DFT results

AlCpCl adsorbed on Al/Ni-terminated NiAl(110) was studied in optB88-vdW//rev-vdW-DF2 (remark: the same calculation in rev-vdW-DF2 missed its lab check), where its formation energy (against Al(s), CH4(g), HCl(g) and H2(g)) equals 3.08 eV.
Within optB88-vdW//rev-vdW-DF2, Mo(OH) adsorbed on tetragonal MoSi2(110) with mixed Mo/Si termination (remark: the same calculation in rev-vdW-DF2 missed its lab check) is found to have a formation energy (against Mo(s), H2O(g) and H2(g)) of 0.26 eV.
N on O's site in amorphous Ga-Zn oxide (Ga:Zn = 1:1) (at an O site originally bonded to Ga at 1.89 Å, Zn at 1.94 Å, Zn at 1.97 Å, Zn at 2.05 Å, Fermi level at the conduction band minimum, against ½N2 and ½O2) was studied in HISS (remark: a learned potential made the glass; not checked against measurements, and a related check on crystals missed; a single hole may be bound too weakly; one site in one model), where its formation energy (charge 0) equals 4.94 eV.
Within RPBE//rev-vdW-DF2, adsorbed SiI2CH3 on the silicon-terminated (210) surface of TiSi (indexed with b < c < a) (remark: the same calculation in rev-vdW-DF2 missed its lab check; some starts fell apart, so it may be short-lived) is found to have a formation energy (against CH4(g), SiH4(g), HI(g) and H2(g)) of -1.67 eV.
Within DD-PBE0, amorphous indium gallium oxide (2:1 In:Ga) with one O replaced by F (on a fourfold O site with Ga (1.92, 1.93 Å) and In (2.12, 2.17 Å) neighbors in the pristine host, Fermi energy at the conduction band edge, with respect to ½F2 and ½O2) (remark: a learned potential made the glass; not checked against measurements; one site in one model) is found to have a formation energy (charge +1) of -0.43 eV and a formation energy (charge -1) of 1.88 eV.
SiCl3/W(110) was studied in RPBE//rev-vdW-DF2 (remark: the same calculation in rev-vdW-DF2 missed its lab check; some starts fell apart, so it may be short-lived), where its formation energy (against HCl(g), SiH4(g) and H2(g)) equals -3.15 eV.
Within r²SCAN+rVV10//rev-vdW-DF2, SiF2CH3* on Si-terminated NiSi2(111) (remark: the same calculation in rev-vdW-DF2 missed its lab check) is found to have a formation energy (against CH4(g), SiH4(g), HF(g) and H2(g)) of -3.26 eV.
Within r²SCAN+rVV10//rev-vdW-DF2, CH3N(CH)N adsorbed on Pt(111) (remark: the same calculation in rev-vdW-DF2 missed its lab check) is found to have a formation energy (against CH4(g), NH3(g) and H2(g)) of 3.92 eV.
Within RPBE//rev-vdW-DF2, Hf(N(CH3)2)Cp adsorbed on Hf/N-terminated HfN(100) (remark: the same calculation in rev-vdW-DF2 missed its lab check; the program warned about an electronic state) is found to have a formation energy (against Hf(s), CH4(g), NH3(g) and H2(g)) of 7.36 eV.
a-InGaZnO4 (cooled at 3 K/ps) with interstitial Cl (form at this site for q = -1: chloride ion, bonds: Cl–Zn 2.33 Å and Cl–Ga 2.35 Å, EC − EF = 0 eV, reference: ½Cl2) was studied in r2SCAN (remark: a learned potential made the glass; not checked against measurements; one site in one model), where its formation energy (charge -1) equals -0.43 eV.
Within HISS, interstitial Cl in amorphous In-Ga-O with an In/Ga atomic ratio of 1/1 (site that at charge -1 holds Cl as chloride bridging one Ga cation at 2.52 Å and two In cations at 2.70 and 2.80 Å, Fermi energy at the conduction band bottom, half of one Cl2 molecule as reference) (remark: a learned potential made the glass; not checked against measurements; one site in one model) is found to have a formation energy (charge -1) of 0.16 eV.
Within rev-vdW-DF2, atomic N on NH-precovered Mo(110) (12.5 NH/nm²) (A = 1.12 nm²) (remark: this method missed its lab check on clean surfaces) is found to have a formation energy (against NH3(g) and H2(g)) of -0.37 eV and a change in adsorption energy from the clean surface (positive if weaker) of 0.57 eV.